Task: estimate the Stillinger-Weber (force field) result for ordered Hg0.25Zn0.75S in P3m1 (+1.5% biaxial strain in (0001), no Poisson relaxation).
Answer: E_strain 5.612 meV atom⁻¹ and average in-plane stress (tensile positive) 2.834 GPa